With r²SCAN, we obtain for CaMgIr (Pnma) an average Ca Bader charge of 1.31 e, an average Mg Bader charge of 1.47 e and an average Ir Bader charge of -2.78 e.